At the PBE level, a Na substitutional on Ca (next to 1 Ca, 12 Mg and 3 Sr) in trigonal SrCa3Mg8 (space group P3m1) (site fraction 1/9) shows a substitution energy E_sub of 0.6 eV.
At the optB88-vdW level, the (100) surface of HfTiSi2 (space group Pmn21) (5.5 Å film) shows a vacuum work function of 4.2 eV.
According to r2SCAN, orthorhombic TaW (space group Cmmm) has a density of states within about 0.2 eV of the Fermi energy of 0.759 states/eV per atom and an avg. Fermi velocity v_F of 6.274 10⁵ m/s.
According to r2SCAN, a neutral Zn vacancy (site 2 of 3) in monoclinic MgZnO2 (space group Pm) (periodic cell with 24 atoms) has a net μ_spin per cell of 2 Bohr magnetons and a largest atomic spin magnetic moment of 0.459 Bohr magnetons.
At the SevenNet-l3i5 (machine-learned potential) level, a neutral O vacancy (site 2 of 2) in tetragonal HfZrTi2O8 (space group I-4) (24-atom supercell, referenced to the pure elements) shows an E_f of 5.5 eV.
At the PBEsol level, rhombohedral Ag3NbTe3S (space group R3m) shows a crystallographic density D_x of 5.842 g/cm3, a mean nearest-neighbor separation of 2.522 Å, an a-axis length of 8.526 Å, a unit-cell parameter c of 11.26 Å, an average nearest-neighbor distance around S (CN = 4) of 2.441 Å and an average nearest-neighbor distance around Te (CN = 4) of 2.718 Å.
At the PBE level, LiBaB3S6 (space group Cc) shows a harmonic mean of the directional hole effective masses of 1.836 m_e.
According to PBEsol, a pyrite-type PtBi2(001) slab (6.7 Å thick film) (remark: doubtful) has a density of states within about 0.2 eV of the Fermi energy of 0.327 states/eV per atom.